First-principles data

According to RPBE, Ag grain-boundary diffusion in the Σ = 11 (113)[1-10] symmetric tilt GB of FCC Rh (remark: the same calculation in r2SCAN missed its lab check) has an energy of substitutional Ag relative to the lowest-energy Ag configuration there of 0.00 eV and a relative energy of the substitutional Ag–vacancy pair on Rh sites, referenced to the most stable Ag state there of 1.11 eV.
According to DFT-r2SCAN, Ag migration in bulk Ir (remark: this method missed its lab check) has an energy of substitutional Ag relative to the lowest-energy Ag configuration there of 0.00 eV and a relative energy of the substitutional Ag–vacancy pair on Ir sites, referenced to the most stable Ag state there of 1.46 eV.